{"compound": "amorphous SiO2 with 4.1 OH per nm²", "system": "band of the symmetric N-C stretch of CH3 bonded to N (one mode per cell) at the reacting site after the step O-H* + O-Hf(C5H5)(NMe2)2* → (O)2Hf(C5H5)(NMe2)* + HNMe2 (earlier: HfCp(NMe2)3 binds at O-H and loses NMe2 as HNMe2), 1.5 nm² cell", "method": "rev-vdW-DF2", "remark": "not checked against measurements; one small patch, and a learned potential made the glass; the product may have lower forms", "infrared intensity (per cell, field normal to the surface) [km/mol]": 31}